First-principles data

When GeSiO4 in Cmmm, No. 65 is calculated with GGA-PBEsol, the θD from elastic constants is 904.6 K.
We ran SevenNet-0 (machine-learned potential) on MgMn3Se4 in P-4m2, No. 115 and found that its θD from elastic constants is 197.8 K.
When WHfSi2 in P-6m2, No. 187 is calculated with GGA-PBE, the θD from elastic constants is 349.3 K.
We ran GGA-PBE on Hg2Mg2S3Se in P3m1, No. 156 and found that its θD from elastic constants is 205.8 K.
We ran r2SCAN+rVV10 on In3PAs2 in I-4m2 and found that its θD from elastic constants is 263.4 K.
When YSc2In2N5 in Imm2 is calculated with r²SCAN, the θD from elastic constants is 611.3 K.
When GaBP2 in P-4m2, No. 115 is calculated with r²SCAN, the θD from elastic constants is 645.2 K.
When InAgO in C2/c, No. 15 is calculated with GGA-PBEsol, the θD from elastic constants is 141.3 K.